## HCO adsorbed on CH2CHCH2-precovered Mo(110) with 2.7 CH2CHCH2 per nm², slab cell with a surface area of 1.12 nm²
rev-vdW-DF2 results
remark: this method missed its lab check on clean surfaces
E_form (ref. CH4(g), H2O(g), H2(g)): 0.22 eV
change in adsorption energy relative to the clean surface (positive = weaker binding): 0.03 eV